Simulation summary

| crystal | symmetry | case | functional | theoretical E$_{gap}$ [eV] |
|---|---|---|---|---|
| NaAlAsH | P6$_3$mc | uniaxial [11$\bar{2}$0] strain of +2% | HSE06 hybrid DFT | 2.6 |
| Ti$_3$Cu$_4$Si$_2$ | P$\bar{6}$2m | - | HSE06 hybrid DFT | 0.0 |
| In$_8$SnPb | C2/m | - | SG4 | 0.0 |
| La$_2$SbSe | C2/m | - | r2SCAN+D3(BJ) | 0.0 |